Computed values

Task: estimate the LDA result for Mg5S3Se2 in R3m.
Answer: me* 0.21 mₑ

Q: What does PBE give for Zn2InAl3O8 in Cm (-3% (010) biaxial strain)?
A: The me* is 0.29 mₑ.